{"compound": "Ti₈C₃N₂", "space_group": "C2/m, monoclinic", "system": "neutral V_Ti center (next to 2 C and 1 N), 26-atom host supercell", "method": "DFT (LDA)", "density of states within about 0.4 eV of the Fermi level [states/eV per atom]": 0.545}
{"compound": "MnFe₆CoB₄", "space_group": "Cmm2, orthorhombic", "system": "neutral V_Fe center (next to 4 B, 10 Fe and 1 Mn), 36-atom host supercell", "method": "WC", "density of states within about 0.4 eV of the Fermi level [states/eV per atom]": 0.779, "spin polarisation near the Fermi level [%]": -15.47, "net spin moment of the cell [μB]": 42.66, "largest spin moment on one atom [μB]": 2.466}